crystal	space group	system	functional	remark	result
reaction AlH2(acac)* → AlH2* + acac* on Al/Cu-terminated θ-CuAl2(101)	-	acac: acetylacetonate	optB88-vdW//rev-vdW-DF2	this method puts whole depositions too far uphill	reaction energy with each species adsorbed separately 0.68 eV
Si(100)-(2×1), with one F on each dimer atom	-	etch step F(g) → F (on the site's neighbour Si), with the surface's Si-Si parted (the first reaction of F• near the Si-Si back bond of (*Ge)(*Si)(*SiF)SiF; Ge in place of one of the site's Si neighbours), 1.18 nm² cell	HSE06-D3(BJ)//r2SCAN+rVV10	its k-points omit Γ, so the gap may be too wide	calculated gap between the highest occupied and lowest unoccupied levels of the thin slab before reaction, including surface states 1.88 eV; highest occupied level of the slab relative to the vacuum level before reaction -7.10 eV; vacuum-aligned LUMO level of the starting slab -5.21 eV; calculated bandgap of the thin slab with surface states in the adsorbed-product configuration 0.94 eV
the reaction Ti(N(CH3)2)2Cl2* → Ti(N(CH3)2)2Cl* + Cl* on Si-terminated C54-TiSi2(111) precovered with 3.7 N(CH3)2 per nm²	-	1.36 nm² cell	rev-vdW-DF2	this method missed its lab check on clean surfaces' barriers; the saddle has no imaginary mode on a rigid slab; the surface itself rearranges; the layer rearranges into a higher form than its reference, and a lower one may exist; it binds differently on the clean surface	transition-state destabilisation relative to the clean surface, both energies referenced to the gas (positive = less stable) 2.28 eV
4H-silicon carbide	P63mc, no. 186	F-C pair (F_C–C_Si), at the hexagonal Si site and the quasi-cubic C site, total magnetic moment 0 μB (charge +3) and 1 μB (charge +2), metastable state of charge +3	DD-r2SCAN	such values missed their lab check	photon energy of vertical emission on electron capture at charge +3, if radiative 2.21 eV; vertical optical ionization energy, electron to the conduction band, initial charge state +2 2.97 eV; photon energy of vertical emission on hole capture at charge +2, if radiative 0.53 eV; vertical absorption energy for exciting a valence band electron to the defect at charge +3 1.30 eV